{"compound": "LuOCl", "space_group": "R-3m", "method": "optB86b-vdW", "crystal density [g/cm3]": 6.85}
{"compound": "VWFe", "space_group": "I4mm", "method": "DFT-r2SCAN", "crystal density [g/cm3]": 11.84, "E_hull (compound itself excluded from the hull) [meV/atom]": 213, "atomisation energy per atom [eV atom⁻¹]": 5.67, "D(E_F) [per eV per atom]": 0.93}
{"compound": "Ac2VReO6", "space_group": "Fm-3m", "method": "DFT-r2SCAN", "crystal density [g/cm3]": 10.07, "E_hull (compound itself excluded from the hull) [meV/atom]": 192, "atomisation energy per atom [eV atom⁻¹]": 6.48}
{"compound": "AgLaI", "space_group": "P-3m1", "method": "r²SCAN+rVV10", "crystal density [g/cm3]": 6.02, "E_hull (compound itself excluded from the hull) [meV/atom]": 88, "atomisation energy per atom [eV atom⁻¹]": 3.83, "D(E_F) [per eV per atom]": 0.78}
{"compound": "Li2V2O5(SO4)", "space_group": "Cc", "method": "r²SCAN+U", "crystal density [g/cm3]": 2.65, "E_hull (compound itself excluded from the hull) [meV/atom]": 65}
{"compound": "Sr8Fe2Sb2O7", "space_group": "R-3m", "method": "DFT-r2SCAN", "crystal density [g/cm3]": 5.42, "E_hull (compound itself excluded from the hull) [meV/atom]": 120, "atomisation energy per atom [eV atom⁻¹]": 4.76, "D(E_F) [per eV per atom]": 0.16}
{"compound": "In2ZrI6", "space_group": "P2_1/c", "method": "DFT-r2SCAN", "crystal density [g/cm3]": 4.80, "E_hull (compound itself excluded from the hull) [meV/atom]": -23, "atomisation energy per atom [eV atom⁻¹]": 2.87}
{"compound": "monoclinic LaNbO4", "lab value": "density 5.906 g/cm³ (monoclinic, powder, X-ray density, XRD unit cell)", "method": "DFT-r2SCAN", "crystal density [g/cm3]": 5.85, "E_hull (compound itself excluded from the hull) [meV/atom]": -97, "atomisation energy per atom [eV atom⁻¹]": 7.05}
{"compound": "Na2Be2GeSe", "space_group": "Pmm2", "method": "r²SCAN+rVV10", "crystal density [g/cm3]": 3.06, "E_hull (compound itself excluded from the hull) [meV/atom]": 291, "atomisation energy per atom [eV atom⁻¹]": 3.14, "D(E_F) [per eV per atom]": 0.15}
{"compound": "Lu2MgO4", "space_group": "Fd-3m", "method": "DFT-PBE", "crystal density [g/cm3]": 7.50, "E_hull (compound itself excluded from the hull) [meV/atom]": 114, "atomisation energy per atom [eV atom⁻¹]": 6.36}
{"compound": "Mn2NiGe2", "space_group": "Pnma", "method": "DFT-r2SCAN", "crystal density [g/cm3]": 7.21, "atomisation energy per atom [eV atom⁻¹]": 4.00, "D(E_F) [per eV per atom]": 0.265}
{"compound": "Li3CuO2", "space_group": "P4_2/mnm", "method": "DFT-r2SCAN", "crystal density [g/cm3]": 3.04, "E_hull (compound itself excluded from the hull) [meV/atom]": 140, "atomisation energy per atom [eV atom⁻¹]": 3.89}